amorphous In-Ga-Zn oxide (In:Ga:Zn = 1:1:4), O atom (bonded to 1 In and 3 Zn at 1.95 to 2.21 Å), defect-free, quenched sample 6; LAK on r2SCAN geometries (remark: such values missed their lab check; a learned potential made the glass); quadrupole coupling C_Q of ¹⁷O -1.81 MHz
the reaction CH3CH2OH* → CH2CH2OH* + H* on Ir(111) precovered with 7.8 CO per nm², 1.03 nm² cell; RPBE//rev-vdW-DF2 (remark: the layer rearranges into a higher form than its reference, and a lower one may exist; the barrier may be too high, as the path starts above the reactants' lowest state; the reactant is unbound in this method, so this means little); activation barrier from the adsorbed reactant 1.71 eV
amorphous multicomponent oxide with In, Ga and Zn cations in a mole ratio of 3:2:1, O atom (neighbours Ga at 1.87 Å (which has 5 O), Zn at 1.93 Å (5 O), In at 2.09 Å (5 O)), defect-free, melt-quenched sample 6, broadened by 1 eV, energy scale aligned to the experimental peak of ZnO; r2SCAN with half a core hole (remark: such values missed their lab check; a learned potential made the glass); onset of the O K-edge absorption (where the cross-section reaches 0.25 Mb) 531.73 eV; centroid of the O K-edge absorption (over 528 to 548 eV) 539.09 eV; peak energy of the O K-edge absorption (1st of 3 peaks) 534.7 eV; peak energy of the O K-edge absorption (2nd of 3 peaks) 539.3 eV; peak energy of the O K-edge absorption (3rd of 3 peaks) 544.3 eV
a-HfO₂/1L-WS₂ heterostructure, Hf atom (bonded to 6 O at 2.02 to 2.46 Å; 2.1 Å from the defect's centre; 2.0 Å into the amorphous HfO2 from the interface) at an O dangling bond (backed by one Hf) (charge -1; 2.0 Å into the amorphous HfO2 from the interface) in a stack; HSE06 ΔSCF on HSE06+D3(BJ) geometries (remark: atoms' shifts narrowly missed their lab check; one small model of the interface; the frozen core made Hf's shifts 21% too large in test molecules); core-level Hf 4f binding-energy shift (relative to the same atom without the defect) -0.22 eV
pristine Ag(111), ordered monolayer of the phosphonic acid C4H11O3P (R-PO(OH)2 → RPO3* + H2, R = butyl), surface density 4.63 molecules per nm², 1 in each cell; BEEF-vdW on rev-vdW-DF2 geometries (remark: not checked against measurements); reaction energy per molecule (from the uncoated surface and the gas, negative if favourable) 0.61 eV; work function of the uncoated surface 4.64 eV
solid Dy(bipy)(hfac)3, molecular crystal, P21/c, Z = 8 (primitive cell), ordered model of the disordered structure; rev-vdW-DF2 (remark: this method missed its lab check on differences between like compounds; this functional's sublimation energies depend on the pseudopotentials); static sublimation energy (no vibrations) 165.6 kJ/mol; sublimation enthalpy at 298 K (estimated as the static energy minus 2RT) 160.7 kJ/mol; energy to separate the crystal into unrelaxed molecules 180.7 kJ/mol; energy change of a free molecule on relaxing from its shape in the crystal -15.1 kJ/mol
low-cristobalite SiO₂(101) covered with OCH₃ at an areal density of 4.9 nm⁻², surface C atom (bonded to 3 H, and to N of the adsorbate; 0.8 Å above the adsorbate-free surface's top heavy atom) beside reacted NH3 (split into CH5N (with CH3 from the slab, with no bond to the surface) and H (on O)), 0.61 nm⁻² coverage; r2SCAN+rVV10 (remark: other products may be lower); shortest bond length C-H 1.09 Å; longest bond length C-H 1.10 Å; bond length C-N (to the adsorbate) 1.47 Å
ZrSi₂ (zirconium disilicide) (Cmcm, no. 63), freestanding [001]-oriented nanowire, 0.42 nm in diameter,, 3 atoms/cell, cell formula ZrSi₂; r²SCAN (remark: not checked against measurements; magnetic here, unlike the bulk, perhaps spuriously); excess energy over the bulk crystal (0 K) 2.190 eV/atom; excess energy per nominal surface area (0 K) 2.19 J/m²
the aqueous reaction SiH(NH2)2(SiH3) + H2O2 → SiH(NH2)2(OSiH3) + H2O, undissociated molecules at 1 mol/L in pure water, no explicit solvent; ωB97M-V/SMD//B3LYP-D4 (remark: checked against only a few measurements); Gibbs energy of reaction at 25 °C -544.5 kJ/mol; electronic energy of reaction -563.5 kJ/mol
adsorbed SiH₃N(CH₃)₂ on Si-terminated NbSi₂(10-12) carrying 6.5 pre-adsorbed Br per nm², 1.53 nm² surface supercell; r2SCAN+rVV10//rev-vdW-DF2 (remark: the same calculation in rev-vdW-DF2 missed its lab check on clean surfaces; the surface itself rearranges; an adsorbed state may be short-lived; it may split as it lands; it binds differently on the clean surface); change in adsorption energy from the clean surface (positive if weaker) 1.43 eV
prereaction complex for gas-phase formation of MoCl₂F₃ and HCl from MoCl₃F₂ and HF by protonolysis, spin multiplicity 2; ωB97M-V//ωB97X-D3(BJ) (remark: not checked against measurements); enthalpy at 298 K relative to the separated reactants -38.7 kJ/mol
product complex of the gas-phase protolysis W((CH3)3CN)2(N(CH3)2)2 + N2H4 → W((CH3)3CN)2(N(CH3)2)(NH2NH) + HN(CH3)2, spin-zero state; PBE0-D3(BJ)//ωB97X-D3(BJ) (remark: not checked against measurements); enthalpy at 298 K relative to the separated reactants -34.7 kJ/mol
β-Ga2O3 (C2/m), Al on Ga's site next to Al on Ga's site, charge 0, on the Ga site with 6 O at 1.94 to 2.08 Å, atom: O with 2 Ga at 1.87 to 2.09 Å and 2 Al at 1.95 to 2.01 Å, 2.0 Å from the defect; HSE06 ΔSCF on r2SCAN geometries (remark: such values missed their lab check); core-level O 1s binding-energy shift (relative to the same site in the perfect crystal) 0.07 eV; core-level O 1s binding-energy shift (relative to the mean over O's sites in the perfect crystal) 0.18 eV
Cu substituting for Si at the (103)[010] symmetric tilt grain boundary in C11b MoSi2, one solute atom per 0.99 nm²; RPBE (remark: not checked against measurements); Rice-Wang change in the work of separation per solute atom (negative if embrittling) (solute at its most stable site on either fracture surface) 0.76 eV
amorphous In2O3, one He atom, at one cell's bottleneck, in a ring of 3 In and 3 O atoms, centred 1.82 Å from the nearest atom of the undisturbed glass, closest contact He to O 2.03 Å, at the transition state; r2SCAN+rVV10 (remark: a learned potential made the glass); harmonic wavenumber of the guest with the glass held still (highest mode) 830 cm-1; harmonic wavenumber of the guest with the glass held still (2nd highest mode) 700 cm-1
Ni (nickel) (Fm-3m, no. 225), open step edge parallel to [11-2] between (111) terraces, vicinal (243), 7.3 Å terraces, step height 1 ML, no reconstruction, Ni site with CN = 10 for r_cut = 2.94 Å; GGA-PBEsol; outward displacement from the bulk site (normal to the vicinal surface) 0.04 Å; mean change in its bond lengths from the bulk -0.2 %; centre of its occupied d states (relative to the Fermi level) -1.91 eV; atomic magnetic moment 0.66 μB
ordered AlSb₀.₅As₀.₅ (P-4m2, no. 115), Tiᵢ defect, ordered phase of the alloy; DD-RSH-CAM (remark: a lower state may be missing; spin-orbit coupling matters here, and is left out; less sure for a partly filled d or f shell; this method missed its lab check); transition level above valence band (+2/+1) 0.69 eV; transition level below conduction band (+2/+1) 0.73 eV
Ni substituting for Ru at the coincidence interface of RuAl(110) with O-terminated α-quartz SiO2(0001), most stable site, one solute atom per 1.26 nm², matched at 10:6 surface cells, rotated by 0°, SiO2 strained by 1.1% and -1%; r²SCAN (remark: an idealized interface, with no sites tried inside the SiO2; the partner has distorted; the host has moments that may be an artifact; the interface was relaxed in a higher electronic state); shortest Ni-O distance from the solute 1.98 Å; shortest Ni-Al distance from the solute 2.43 Å; shortest Ni-Ru distance from the solute 2.48 Å; Bader charge of the Ni solute -0.59 e; Hirshfeld magnetic moment of the Ni solute 0.11 μB; Voronoi volume of the Ni solute 15.1 Å³
reaction of the silicon oxynitride model cluster Si(OSiH₃)₂(NH₂)-NHSiH₃ with H₃PO₄ and H₃O⁺ in water to break the Si–N bond, 1 M pre-complexed etchant, +3 explicit H2O, associative route; PBE0-D3(BJ)/SMD//B3LYP-D4 (remark: this method missed its lab check; probably overstates the barrier, as another protonated group would leave first; ωB97M-V's Si-N barriers are far below those from measured etch rates); Gibbs energy barrier at 25 °C (largest rise from the reactants or any minimum reached first) 22.0 kJ/mol; log10 of the Eyring rate per bond in s⁻¹ (25 °C, 1 mol/L of preassociated etchant) 8.9
6L WS₂ stack with AbA BcB AbA CaC BcB CaC stacking, atomic planes listed from the bottom, A/B/C for anions and a/b/c for cations; r2SCAN+rVV10 (remark: not checked against measurements); interlayer binding energy (per interface) 22.39 meV/Å²
breakdown of Mo(CH₂CHCHCH₂)₃ already adsorbed on molybdenum (110) into Mo(CH₂CHCHCH₂)₂* and CH₂CHCHCH₂*; RPBE//rev-vdW-DF2 (remark: the barrier may be far too high, as the path may not begin at the reactant's lowest pose; no saddle, as the path falls straight to the products); energy of the proposed path's top above the adsorbed reactant 1.36 eV
a single Mo adatom on Co(0001) with Ag in a quarter of its top layer; RPBE (remark: not checked against measurements; functionals disagree on its spin; the added element's arrangement is assumed); barrier for exchange with a surface atom 1.237 eV
bare rutile TiO2(110), ordered monolayer of the amine C6H7N (R-NH2 → RNH2*, R = phenyl), 3.49 molecules per nm², 2 per cell; optB88-vdW on rev-vdW-DF2 geometries (remark: not checked against measurements; sensitive to the slab's thickness); reaction energy per molecule (from the uncoated surface and the gas, negative if favourable) -1.63 eV
ZrO₂ in the antipolar orthorhombic phase, space group Pbca (No. 61), in-plane cell vectors of the polar phase's (011) plane scaled by 0% biaxial strain, own orientation of lowest energy; r²SCAN (remark: not checked against measurements); energy relative to the polar Pca21 film -9.3 meV per formula unit
free-standing (-111) slab of monoclinic (P21/c) Hf₀.₅Zr₀.₅O₂ with 6 cation layers, Hf/Zr alternate-plane ordering, clean, 2 Lu-for-Hf substitution and 1 V_O per 44 Å² surface unit cell, dopants in the subsurface cation plane (second from the surface); one-shot HSE06 on r2SCAN+rVV10 orbitals and geometries (remark: not checked against measurements; includes a move of the O vacancy to the surface; the k-mesh can miss a band edge; 4f levels left out); ionisation energy (face near the dopants) 6.81 eV; ionisation energy (far face) 7.57 eV; electron affinity (face near the dopants) 1.71 eV; electron affinity (far face) 2.47 eV; calculated band gap (counting any surface states) 5.10 eV
RuCp2 adsorbed on bare Si(111), with adatoms and rest atoms (2×2), molecularly adsorbed at 0.65 per nm²; rev-vdW-DF2//r2SCAN+rVV10 (remark: the same calculation in r2SCAN+rVV10 missed its lab check; partly dissociated, with a bond stretched by over 18%); adsorption energy (negative if bound) -1.95 eV
Ta4N3 (I4/mmm), Y on Ta's site, vacancy-ordered rock-salt structure, the lowest of the inequivalent sites; PBEsol on r2SCAN geometries (remark: not checked against measurements); solution energy (against bulk Y and bulk Ta) -0.62 eV
AlCl3 adsorbed on Al-terminated γ-TiAl(110) precovered with 6.6 I per nm², 1.37 nm² cell; optB88-vdW//rev-vdW-DF2 (remark: may include a further rebuilding of the surface; a rough estimate, and no saddle; the path's top lies elsewhere); energy to press the molecule through the layer, relative to the gas 1.46 eV
bare monoclinic HfO2(001), C atom (bonded to 3 H and Si; one of 2 alike) of intact adsorbed SiMe2(NMe2)2, coverage 0.95 per nm²; r2SCAN ΔSCF on r2SCAN+rVV10 geometries (remark: not checked against measurements; the surface is metastable, as it has a lower form; a bond of the surface opens); core-level C 1s binding-energy shift (relative to C bonded to 3 H and Si in gaseous SiMe2(NMe2)2) 0.41 eV; initial-state part of the C 1s shift (relative to C bonded to 3 H and Si in gaseous SiMe2(NMe2)2) 1.27 eV; final-state (screening) part of the C 1s shift (relative to C bonded to 3 H and Si in gaseous SiMe2(NMe2)2) -0.86 eV
rock salt ZnO with Na on 8.33% of the cation sites and Al on 8.33% of the cation sites, stress-free, one quasi-random Zn40Na4Al4O48 cell; r2SCAN+rVV10; mean Bader charge of Zn 1.33 e; mean Bader charge of Al 2.58 e; mean Bader charge of Na 0.85 e; mean Bader charge of O -1.39 e
short-circuited NbN(111)/Al₀.₈₆Sc₀.₁₄N(0001)/NbN(111) capacitor with a wurtzite film and Nb-terminated electrodes, t = 8 cation layers, ordered zigzag chains of minority cations, NbN (B1) strained to film, monodomain, abrupt interfaces, layers numbered along +P; r2SCAN+rVV10 (remark: not checked against measurements); density of states at the Fermi level in cation plane 7 0.0053 per eV per cation; density of states at the Fermi level in cation plane 8 0.024 per eV per cation
HfZrO4 (Pc), Mn on Hf's site, polar orthorhombic phase, Hf and Zr in alternate (001) planes, charge 0, spin 3/2, about C1 symmetry, nucleus: Zr with 7 O at 2.03 to 2.31 Å, 3.38 Å from the atom with the most spin; DD-PBE0 on HSE06 geometries (remark: hardly checked against measurements for such a metal; the isotropic part lacks core polarization); axial ⁹¹Zr hyperfine coupling b (A∥ = a + 2b) -0.39 MHz